Simulation summary

(100)-oriented BiBO3 surface (space group P212121) by DFT (r2SCAN) => surface energy 0.58 J/m²
(210)-oriented ordered Ni2Ge0.5Si0.5 surface (space group Pnma), NSP calculation by DFT (r2SCAN) => surface energy 1.84 J/m²
(010)-oriented CsOH surface (space group Cmc21) by DFT (r2SCAN) => surface energy 0.11 J/m²
(0001)-oriented GaSCl surface (space group P3m1) by r²SCAN+D4 => surface energy 0.18 J/m²
(001)-oriented Mn4ScN5 surface (space group I4/m) by DFT (r2SCAN) => surface energy 1.02 J/m²
(211)-oriented Ca3ZnO surface (space group Pm-3m) by DFT (r2SCAN) => surface energy 0.80 J/m²
(110)-oriented pyrochlore La2Ce2O7 surface by DFT (r2SCAN) => surface energy 0.97 J/m²
(001)-oriented Na15Sc7Ir8O30 surface (space group C2/m) by DFT (r2SCAN) (remark: may be polar) => surface energy 1.25 J/m²
(213)-oriented Co3B surface (space group I4/mcm) by DFT (r2SCAN) => surface energy 2.46 J/m²
(011)-oriented Al3VO6 surface (space group P2/c) by r²SCAN+U => surface energy 1.76 J/m²
(11-20)-oriented ErCo3Si2 surface (space group P63/mmc), NSP calculation by DFT (r2SCAN) => surface energy 2.46 J/m²
irarsite (IrAsS) (space group P213), (100)-oriented surface by r²SCAN+rVV10 => surface energy 1.77 J/m²
(001)-oriented Sc15Hf6Hg4Cd2B36 surface (space group C2/m) by DFT (r2SCAN) => surface energy 0.73 J/m²
(010)-oriented Ba3AuO4 surface (space group Cmmm) by r²SCAN+rVV10 => surface energy 0.68 J/m²
(11-1)-oriented Y7Ga16Sb surface (space group Cm) by DFT (r2SCAN) => surface energy 0.89 J/m²
(10-10)-oriented La3Si2 surface (space group R-3) by DFT (r2SCAN) => surface energy 0.84 J/m²
La3Al8C8 (space group P-3m1), (02-21) surface by DFT (r2SCAN) => surface energy 1.24 J/m²
Ru3OsGeSi3 (space group P21), (20-1) surface by DFT (r2SCAN) => surface energy 2.19 J/m²
(101)-oriented OsSiAsP surface (space group Pnma) by DFT (r2SCAN) => surface energy 1.54 J/m²
Ba4Nb6O13 (space group I4/mmm), (001) surface by DFT (r2SCAN) => surface energy 0.47 J/m²
(10-13)-oriented Mo2GeC surface (space group P63/mmc) by DFT (r2SCAN) => surface energy 1.63 J/m²
(121)-oriented LaGdO3 surface (space group Pnma) by DFT (r2SCAN) => surface energy 1.03 J/m²
(100)-oriented SiAs2Te4 surface (space group P42/m) by r²SCAN+rVV10 => surface energy 0.24 J/m²
(0001)-oriented Ba5Ru2O9I2 surface (space group P63mc) by r²SCAN+rVV10 => surface energy 0.11 J/m²
(010)-oriented Cu4ZnSi2S7 surface (space group Cc) by DFT (r2SCAN) => surface energy 0.46 J/m²
(10-10)-oriented Zn7Ga2 surface (space group P-31m) by DFT (r2SCAN) => surface energy 0.62 J/m²
(001)-oriented Ca4Cd3ZnHf8O24 surface (space group Pm) by DFT (r2SCAN) => surface energy 1.43 J/m²
(02-21)-oriented NiIrGa3 surface (space group P3m1), NSP calculation by r²SCAN+rVV10 => surface energy 1.57 J/m²
(01-12)-oriented InAlO3 surface (space group R3m) by DFT (r2SCAN) (remark: may be polar) => surface energy 1.71 J/m²
(01-15)-oriented Zr5Al2C3 surface (space group R-3m) by DFT (r2SCAN) => surface energy 1.94 J/m²
(02-1)-oriented Ca4Y2WO8F4 surface (space group P-1) by r²SCAN+rVV10 => surface energy 0.91 J/m²
(131)-oriented Ta5N6 surface (space group C2/m) by DFT (r2SCAN) => surface energy 1.39 J/m²